Simulation summary

Calculations on the Pd-Al compound Pd5Al (P4/mmm) with HISS yield a calculated band gap of 0.0 eV.
Calculations on the Ta-Ir compound Ta4Ir (I4/m) with vdW-DF2 yield a near-Fermi-level density of states (DOS, window half-width ≈ 0.2 eV) of 0.640 states/eV per atom.
With r2SCAN+rVV10, we obtain for Ni5LiP (P4/mmm) (+4.5% uniaxial strain along [110], other dimensions held) a net magnetization of 0.2 Bohr magnetons per atom.
With vdW-DF-cx, we obtain for C3H9ClSn (P21/m) (remark: doubtful) a hole effective mass (harmonic mean over directions) of 3.193 m₀.
Calculations on Hf2Mn2Si4VZr (Cm) (+1.6% axial strain in the [010] direction) with GGA-PBEsol (remark: doubtful: the average over energy may be far from the value at the Fermi level itself, and can even change the other way) yield a near-Fermi-level density of states (DOS, window half-width ≈ 0.2 eV) of 0.730 states/eV per atom.
With r²SCAN, we obtain for TiNb4N5 (titanium niobium nitride) (C2/m) a cell parameter a of 10.35 angstrom, a cell parameter along the b axis of 3.044 angstrom, a length of lattice vector c of 7.668 angstrom, a density of 7.717 g/cm³, an average nearest-neighbor distance of 2.152 angstrom and a conventional unit cell angle β of 119.3 deg.
Calculations on the In-Pd-Sn-Pb compound In4Pd6SnPb (C2/m) (biaxially strained by +1% in the (100) plane) with PET-OMat-S (machine-learned potential) yield a V/N of 19 Å3/atom.
Calculations on the Ba-Pd-Sn compound BaPdSn2 (Cmcm) with GGA-PBEsol yield a near-Fermi-level density of states (DOS, window half-width ≈ 0.2 eV) of 0.350 states/eV per atom.